[a mean-field microkinetic model on r2SCAN+rVV10//rev-vdW-DF2 (worse than guessing on published processes)] thermal ALD of CoSi2 on Si-terminated CoSi2(111) using Co(CO)3(NO), SiHCl3 and H2 in sequence, doses: 10 Pa for 2 s then 100 Pa for 10 s then 100 Pa for 10 s, with 5 s purges (remark: this model missed its lab check; the model has no sink for the precursor's carbon, so any that stays limits growth; some by-products' volatility is assumed; self-limited growth, with solid Si3N4 favoured): net Co gain per ALD cycle at a substrate temperature of 400 °C = 0.43 atoms/nm², net Si gain per ALD cycle at a substrate temperature of 400 °C = 0.83 atoms/nm²
[a mean-field microkinetic model on rev-vdW-DF2 (worse than guessing on published processes)] thermal ALD of CoSi on Co/Si-terminated CoSi(100) from Co(CO)3(NO), then SiH3Cl, doses: 10 Pa for 2 s then 100 Pa for 10 s, with 5 s purges (remark: this model missed its lab check; growth from the precursor alone may be false; the model has no sink for the precursor's carbon, so any that stays limits growth; some by-products' volatility is assumed; saturation is unsure, as dense layers rebuild the surface; no growth of CoSi, with solid SiO2 favoured; that may be false, as this functional puts deposition too far uphill): net Co gain per ALD cycle at a substrate temperature of 100 °C = 0.00 atoms/nm², net Si gain per ALD cycle at a substrate temperature of 100 °C = 0.00 atoms/nm²